DFT results

formula & space group & theory & remark & result \\
\hline
BaSnSSe & Pmm2 & LMBJ & - & calculated minimum direct band gap 0.780 eV \\
Mg3Pd6Ag2Au & C2/m & MVS & - & density of electronic states g(E) within roughly 0.4 eV on either side of the Fermi level 0.295 states/eV per atom \\
ordered GaP₀.₂₅As₀.₂₅Sb₀.₅ & Pmm2 & GGA-PBEsol & - & Voigt–Reuss–Hill shear modulus 37.04 GPa; Hill-averaged Young's modulus 92.72 GPa; Poisson's ratio (Hill) 0.252; empirically predicted hardness H_V 5.593 GPa; v_L (polycrystal) 4.606 km/s \\
Mg2KInS4 & I-42m & MACE-MPA-0 (machine-learned potential) & without LO-TO splitting & maximum zone-center phonon frequency (no LO-TO splitting) 306 cm^-1 \\